{"formula": "orthorhombic NiPdSi2(010) surface", "sg": "Pmn2_1, #31", "case": "21.5 Å thin film", "xc": "vdW-DF2", "remark": "doubtful: it includes the strain energy of another functional's geometry", "surface energy [J/m2]": 1.12}
{"formula": "tetragonal GaInN4Sc2(110) surface", "sg": "P4/mmm, #123", "case": "4.5 Å thin film", "xc": "MACE-MPA-0 (machine-learned potential)", "surface energy [J/m2]": 0.92}
{"formula": "orthorhombic In2Ir", "sg": "Fddd, #70", "xc": "DFT-PBE", "lattice constant a [Å]": 5.412, "lattice constant b [Å]": 9.945, "lattice constant c [Å]": 18.31, "density [g/cm³]": 11.37, "mean distance to the nearest neighbour [Å]": 2.765, "shortest distance between two atoms [Å]": 2.732}
{"formula": "GeSe2SnTe2", "case": "free-standing 2D crystal", "xc": "DFT-PBE", "mean distance to the nearest neighbour [Å]": 2.727, "height between the outermost atoms [Å]": 3.671, "lattice constant a [Å]": 3.830, "lattice constant b [Å]": 6.789, "mean distance from Se to its 3 nearest neighbours [Å]": 2.687, "mean distance from Te to its 3 nearest neighbours [Å]": 2.896}
{"formula": "Se6Sn2Zr", "case": "free-standing 2D crystal", "xc": "DFT-PBEsol", "electron affinity [eV]": 5.60}
{"formula": "cubic Ba2O6SnZr", "sg": "Fm-3m, #225", "case": "neutral Zr vacancy, 40 atoms per supercell, pure elements as reference", "xc": "DFT-PBE", "defect formation energy [eV]": 15.86}
{"formula": "orthorhombic platinum monosilicide(001) surface", "case": "11.9 Å thin film", "xc": "DFT-PBEsol", "work function [eV]": 4.77, "experiment": "PtSi (Pnma): work function = 4.97 eV"}
{"formula": "orthorhombic SnBr2 (tin dibromide)", "sg": "Pnma, #62", "xc": "DFT (r2SCAN)", "theoretical widest gap near the Fermi level [eV]": 2.721, "theoretical gap between filled and empty levels [eV]": 2.721, "experiment": "band gap = 3.4 eV"}
{"formula": "trigonal ordered InP0.5As0.5(11-20) surface", "sg": "P3m1, #156", "case": "8.4 Å thin film", "xc": "HSE06@PBE", "electron affinity [eV]": 3.70}
{"formula": "ScInGa2O6", "sg": "R3", "xc": "DFT-PBEsol", "bulk modulus [GPa]": 195}
{"formula": "tetragonal IrNa4O4(001) surface", "sg": "I4/m, #87", "case": "7.1 Å thin film", "xc": "DFT (r2SCAN)", "electron affinity [eV]": 3.22}
{"formula": "trigonal Cl9Cs3Pb2Sr", "sg": "P-3m1, #164", "xc": "DFT-PBEsol", "mean electron mass [m_e]": 0.47}
{"formula": "monoclinic GeN4Si2", "sg": "P2_1/m, #11", "xc": "DFT (LDA)", "theoretical widest gap near the Fermi level [eV]": 3.722, "theoretical gap between filled and empty levels [eV]": 3.722}
{"formula": "MgZn2S3", "sg": "Cm", "case": "(010) surface, 11.5 Å film", "xc": "HSE06@PBE", "theoretical smallest direct gap [eV]": 3.901}
{"formula": "CsCl-type iron rhodium(110) surface", "case": "10.5 Å thin film", "xc": "DFT-PBEsol", "remark": "doubtful", "density of states within about 0.2 eV of the Fermi level [states/eV per atom]": 0.927}
{"formula": "Ni9Al2Ge", "sg": "P-3m1", "xc": "DFT-PBEsol", "volume [Å³/atom]": 10.9}
{"formula": "rhombohedral CoPd(11-20) surface", "sg": "R-3m, #166", "case": "6.6 Å thin film", "xc": "DFT-PBEsol", "surface energy [J/m2]": 2.09}
{"formula": "12R-plumbous iodide", "case": "free-standing 2D crystal, 2L", "xc": "PBE+D3(BJ)", "ionization energy [eV]": 6.24}
{"formula": "Ga3As2Sb", "sg": "P3m1", "xc": "DFT-PBE", "lattice constant a [Å]": 4.186, "lattice constant c [Å]": 20.54}
{"formula": "Al3AsSb2", "sg": "P-4m2", "case": "neutral H interstitial, 24-atom cell", "xc": "B3LYP", "theoretical gap between filled and empty levels [eV]": 0.000}
{"formula": "trigonal MoN4TaW2(11-20) surface", "sg": "P3m1, #156", "case": "5.7 Å thin film", "xc": "DFT-PBE", "mean distance to the nearest neighbour [Å]": 2.078, "distance between the film's outermost nuclei [Å]": 4.099, "shortest distance between two atoms [Å]": 2.052}
{"formula": "tetragonal zirconium(IV) oxide(100) surface", "case": "8.9 Å thin film", "xc": "optB88-vdW", "electron affinity [eV]": 2.60, "experiment": "ZrO2 (phase not stated): electron affinity = 2.4 eV"}
{"formula": "orthorhombic AsGaNi2(010) surface", "sg": "Pmn2_1, #31", "case": "10.9 Å thin film", "xc": "DFT (r2SCAN)", "surface energy [J/m2]": 1.93}
{"formula": "TaNb2Si9C12", "sg": "P31m", "xc": "SevenNet-l3i5 (machine-learned potential)", "transverse speed of sound in a polycrystal [km/s]": 4.394, "elastic Debye temperature [K]": 650.0}